Q: What does rev-vdW-DF2 give for the dissociation of adsorbed RhCl(PF3)2 into adsorbed Rh(PF3)2 and Cl on H-precovered Rh(111) (5.1 H atoms per nm²) (lateral cell area: 1.57 nm²) (remark: this method missed its lab check on clean surfaces' barriers; it may split as it lands)?
A: The barrier height from the adsorbed reactant to the transition state is 0.12 eV.

Task: estimate the RPBE//rev-vdW-DF2 result for the dissociation of CH3CHCH2* into CH3CHCH* and H* on Si-terminated hexagonal MoSi2(10-11).
Answer: barrier height from the adsorbed reactant to the transition state 1.00 eV and ETS − E(gas-phase reactant) 0.30 eV

Q: What does rev-vdW-DF2 give for the CH3N(C)CHCH2N(CH2)CH2* fragmentation step giving CH3N(C)CHCH2* + CH2NCH2* on a CoAl(110) slab with an Al/Co mixed termination (remark: this method missed its lab check)?
A: The barrier height from the adsorbed reactant to the transition state is 0.94 eV.

Task: estimate the optB88-vdW//rev-vdW-DF2 result for the reaction CHCHCHCCHO* → CHCHCHCCO* + H* on Cu(111) (remark: the same calculation in rev-vdW-DF2 missed its lab check).
Answer: barrier height from the adsorbed reactant to the transition state 1.02 eV

Q: What does optB88-vdW//rev-vdW-DF2 give for the elementary step SiH3SiHSiH3* + * → SiH3SiH* + SiH3* on Si-terminated TaSi2(10-12) (remark: the same calculation in rev-vdW-DF2 missed its lab check; an adsorbate has partly split; the saddle has no imaginary mode on a rigid slab; the saddle is mainly another motion than the bond's breaking; further bonds break past the saddle)?
A: The barrier height from the adsorbed reactant to the transition state is 0.40 eV.

Task: estimate the RPBE//rev-vdW-DF2 result for the dissociation of adsorbed RuH2(PF3)2 into adsorbed RuH2(PF3) and adsorbed PF3 on the Ru/Si-terminated (110) surface of CsCl-type RuSi (remark: the barrier may be too low, as DFT didn't follow the whole path).
Answer: barrier height from the adsorbed reactant to the transition state 1.04 eV

Q: What does RPBE//rev-vdW-DF2 give for Si(CH3)2(OH)* dissociation into Si(CH3)2* and OH* on W(110)?
A: The barrier height from the adsorbed reactant to the transition state is 0.63 eV.

Task: estimate the RPBE//rev-vdW-DF2 result for RuAl(100), Al-terminated: cyclo[CCCCHCH]* → CCHCHCC*.
Answer: barrier height from the adsorbed reactant to the transition state 1.66 eV